PBE predicts that a sheet of HfZrN2Br2 (+6% uniaxial strain in its plane, at right angles to a shortest lattice vector) has a hole effective mass mh* harmonically averaged over directions of 1.496 m_e.

PBEsol predicts that trigonal Ga3SbAs2 in P3m1, no. 156 has a bulk elastic modulus of 61 GPa.

PBE+D3(BJ) gives InGaS2 in P-6m2 (-3% uniaxial strain along [0001]) a calculated Eg of 0.8 eV.

PET-OMAD-S (machine-learned potential) gives hexagonal Sc2AlP3 in P-6m2, no. 187 (pressurized to 7.5 GPa) a cell volume per atom of 17 A^3/atom.